Simulation summary

At the rev-vdW-DF2 level, the (110) surface of Rh4Cu (I4/m) (8.4 Å film) (remark: doubtful: it includes the strain energy of another functional's geometry) shows a surface energy γ of 2.83 J/m2.
At the r²SCAN+rVV10 level, thortveitite-type Co2P2O7 shows a net spin moment of 0.55 μ_B/atom.
At the PBEsol level, Na_Nb (5-fold site) in Ba2Nb5O9 (P4/mmm, #123) (1 in every 10 substituted) shows a DOS within ~0.4 eV of EF of 0.168 states/eV per atom.
At the EAM (force field) level, the (010) face of WPt5 (Cmmm, #65) (d_slab = 5.9 Å) shows a surface energy γ of 1.91 J/m2.
At the PBEsol level, the (100) surface of KPdH (Cmcm) (13.6 Å film) shows a surface energy γ of 0.34 J/m2.
At the PET-MAD-S 1.6 (machine-learned potential) level, a vanadium substitutional on Ti (site 2 of 2) in TiTaRu2 (Cmmm, #65) (1 in every 6 substituted) shows a ΔE_sub of 1.30 eV.
According to r2SCAN, a neutral Zn-on-Pt antisite (3-fold site) in Sr3Pt4Zn4 (Immm) (33-atom cell) has a DOS within ~0.4 eV of EF of 0.350 states/eV per atom.
According to HSE06, a (010) film of TaMoSi (about 12 Å thick ({100} on the underlying tetragonal axes), with V for the outermost Ta) has a calculated electronic band gap of 0.00 eV.
According to LDA, the (11-20) surface of LaYGa2Al2 (P-3m1) (8.6 Å film) (remark: doubtful: it includes the strain energy of another functional's geometry) has a surface energy γ of 1.43 J/m2.
According to HSE06, a neutral Ru vacancy (4-fold site) in ScRu6P4 (P-6m2) (33-atom cell) has a DOS within ~0.4 eV of EF of 0.333 states/eV per atom.
According to HSE06, HfPd2Si2 (I4/mmm) (remark: doubtful: it includes the strain energy of another functional's geometry) has a formation enthalpy of -0.82 eV per atom.
At the BEEF-vdW level, Sn substituting for V in BaV2P4O14 (P-1) (1 in 4) shows a net spin magnetic moment per cell of 6.999 Bohr magnetons and a largest on-site spin moment of 2.150 Bohr magnetons.
According to SevenNet-l3i5 (machine-learned potential), MgScNO (P4/mmm, #123) has a bulk modulus B0 of 166 GPa.
At the PBEsol level, Ge_Si (9-fold site) in ZrTaIr2Si2 (P21/m, #11) (1 in every 8 substituted) shows a ΔE_sub of 0.90 eV.
According to PBEsol, CoPd3Se6 (R-3, #148) has a bulk modulus B0 of 70 GPa.
According to AM05, V_In^0 (site 2 of 2) in CdIn2Se4 (I-42m, #121) (relative to the pure elements, supercell of 28 atoms) (remark: doubtful: it includes the strain energy of another functional's geometry) has a defect formation energy of 3.67 eV.